DFT results

* Ru(cyclo-CCH₂CH₂CHCHCH₂CH₂CH)(CO)₃(ads) on Ru(0001): rev-vdW-DF2 (remark: a ligand is bound by another atom than usual) shortest adsorbate-surface Ru-Ru bond length 2.64 Å, shortest C-Ru distance (adsorbate C, surface Ru) 2.05 Å, shortest H-Ru distance (adsorbate H, surface Ru) 1.81 Å, max. Ru-C bond length (adsorbate) 2.14 Å, largest C-C bond length inside the adsorbate 1.56 Å, max. C-H bond length (adsorbate) 1.17 Å